First-principles data

Compound	Symmetry	Method	Result	measured
LiAl2SiB3O10	P-1	DFT (r2SCAN)	density 3.54 g/cm³; energy above competing phases 114 meV/atom; cohesive energy 6.33 eV/atom	-
orthorhombic magnesium metasilicate	Pbca	DFT (r2SCAN)	shear modulus 79 GPa; Young's modulus 191 GPa	shear modulus = 75.4 GPa (enstatite, 298 K, Voigt-Reuss-Hill average); MgSiO3 (phase not stated): Young's modulus = 90 GPa (ceramic)